DFT results

Q: What does HISS give for V_O–F complex near the a-La₂O₃/a-SiO₂ interface (in the amorphous La₂O₃, 1.8 Å away from interface 1) (remark: one site in one model; a metastable level in HSE06; includes a wider rearrangement of the stack; the same calculation in HSE06 missed its lab check)?
A: The E_t − E_v (+2/+1), a-La₂O₃ is 1.24 eV.